First-principles data

DFT-r2SCAN predicts that interstitial oxygen (O<sub>i</sub>) in ordered Hf<sub>0.5</sub>Ti<sub>0.5</sub>C (R-3m, #166) has a change in total magnetic moment of the cell on adding one O atom of 0.00 μB.
DFT-r2SCAN gives interstitial oxygen (O<sub>i</sub>) in hafnium diarsenide (Pnma, #62) a change in total magnetic moment of the cell on adding one O atom of 0.00 μB.
DFT-r2SCAN gives interstitial oxygen (O<sub>i</sub>) in Ti<sub>2</sub>Zr (P6/mmm, #191) a change in total magnetic moment of the cell on adding one O atom of 0.00 μB.
DFT-r2SCAN gives interstitial oxygen (O<sub>i</sub>) in AlTi<sub>3</sub>C<sub>4</sub> (Pm-3m, #221) a change in total magnetic moment of the cell on adding one O atom of 0.00 μB.